amorphous InGaZnO4, Ga atom (bonded to 4 O; 3.39 Å from the defect) at an O vacancy holding one H (charge -1; as H on metal; the missing O was bonded to 2 In and 2 Zn; nearest metals Zn at 1.6 Å, Zn at 2.2 Å, In at 2.3 Å, In at 2.6 Å and Zn at 3.1 Å) / r2SCAN (remark: such values missed their lab check; a learned potential made the glass; it may ionize in a larger cell; metals trap two of the electrons, and in HSE06 such forms are almost never as stable as charge +1; includes a lasting rearrangement of the glass; the sign means little, as η is near 1) / ⁷¹Ga C_Q: -7.1 MHz / EFG asymmetry parameter η: 0.90